formula  case  functional  calculated band gap [eV]  measured
face-centered cubic Pd  -0.8% uniaxial strain along [111]  optB88-vdW  0.0  unstrained Pd (Fm-3m): band gap = 0 eV (a metal, no gap)